We ran r²SCAN on a Zn atom (bonded to 5 O; 3.13 Å from the defect) at an O vacancy holding two H (charge +2; as one H on metal and a hydroxyl; the missing O was bonded to 4 In; nearest metals In at 2.1 Å, In at 2.3 Å, In at 2.5 Å, In at 2.6 Å and Ga at 3.3 Å) in non-crystalline In–Ga–Zn oxide with [In]:[Ga]:[Zn] = 4:1:1 (remark: not checked against measurements; a learned potential made the glass; without the cell's charged background, about 0.2 eV higher per unit of positive charge; with the core hole its sign may differ) and found that its initial-state Zn 1s binding-energy shift (relative to its element's mean in the defect-free film) is 0.01 eV and its initial-state Zn 1s binding-energy shift (relative to the same atom without the defect) is 0.27 eV. When a hafnium–silicon defect pair (Hf<sub>Al</sub>–Si<sub>Al</sub>) in wurtzite aluminum nitride (P6<sub>3</sub>mc) (charge +1, spin 1/2, about C1 symmetry, nucleus: Al with 4 N at 1.87 to 1.95 Å, 3.26 Å from the atom with the most spin) is calculated with PBEsol on HSE06 geometries (remark: sensitive to the k-mesh), the quadrupole coupling eQVzz/h of ²⁷Al is 4.02 MHz and the net spin on the atom (in its Voronoi cell) is 0.012 electrons. We ran ωB97X-D3(BJ) on the transition state for conversion of Mo(CH<sub>2</sub>CHCH<sub>2</sub>)<sub>4</sub> and HCl into Mo(CH<sub>2</sub>CHCH<sub>2</sub>)<sub>3</sub>Cl and CH<sub>3</sub>CHCH<sub>2</sub> by homogeneous vapor-phase protonolysis (singlet pathway, elementary step 1 of 2) and found that its magnitude of the imaginary frequency is 1094 cm-1 and its total Hirshfeld charge on the first reactant's atoms is 0.34 e. When a fluorine–yttrium defect pair (F<sub>O</sub>–Y<sub>Hf</sub>) in HfZrO<sub>4</sub> (HZO) (Pc) (polar orthorhombic phase, Hf and Zr in alternate (001) planes, charge +1, spin 1/2, on the O site with 2 Hf and 1 Zr at a mean 2.11 Å, about C1 symmetry, nucleus: O with 2 Zr at 2.05 to 2.35 Å, 1 Hf at 2.14 Å and 1 O at 2.35 Å, 2.35 Å from the atom with the most spin) is calculated with PBEsol on HSE06 geometries (remark: a lower, rearranged state exists), the isotropic ¹⁷O hyperfine coupling a is -22.6 MHz, the axial ¹⁷O hyperfine coupling b (A∥ = a + 2b) is -47.3 MHz, the quadrupole coupling eQVzz/h of ¹⁷O is -4.57 MHz and the net spin on the atom (in its Voronoi cell) is 0.307 electrons. We ran HSE06 ΔSCF on r2SCAN+rVV10 geometries on a surface Hf atom (bonded to 4 O and 2 F, and to F of the adsorbate; 0.9 Å below the adsorbate-free surface's top heavy atom) beside reacted MoF6 (split into F5Mo (on Hf and O) and F (on Hf)) on fluorinated monoclinic HfO<sub>2</sub>(001) surface with 7.6 bridging F atoms per nm² (adsorption density 0.95 nm⁻²) (remark: its lab check passed, but had no case like this; one of several forms of this termination; the surface is metastable, as it has a lower form; its calibration, in a metal, may not carry over; other products may be lower; less sure for a transition metal in a compound) and found that its core-level Hf 4f7/2 binding energy (from the vacuum level of the adsorbate-free surface, calibrated to one measured line) is 23.39 eV. When an O atom (neighbours Zn at 2.01 Å (which has 4 O), In at 2.03 Å (4 O), In at 2.10 Å (5 O)) in non-crystalline In–Ga–Zn oxide with [In]:[Ga]:[Zn] = 2:1:2 (quenched structure 6, no defects) is calculated with LAK ΔSCF on r2SCAN geometries (remark: not checked against measurements; a learned potential made the glass), the core-level O 1s binding-energy shift (relative to its element's mean in the defect-free film) is -0.48 eV. When the reaction MoH2Cp2(g) + 5 O2(g) → Mo(s) + 10 CO(g) + 6 H2(g) is calculated with ωB97M-V with measured sublimation enthalpies (remark: this method missed its lab check), the reaction enthalpy at 298 K is -13.93 eV. We ran HSE06-D3(BJ) on r2SCAN+rVV10 geometries on a bilayer of α-In2Se3-type Al2Te3 (fourfold side down) sliding from AbBcA BaAcB to AbBcA CbBaC stacking (stacking written from the bottom layer up, anion sites capitalized) (remark: not checked against measurements; rough, as the gap is nearly or fully closed) and found that its change in the electrostatic potential step (vacuum above minus below) is 5.0 mV and its switchable 2D polarization (half the magnitude of the change in the vertical dipole per area) is 0.022 pC/m.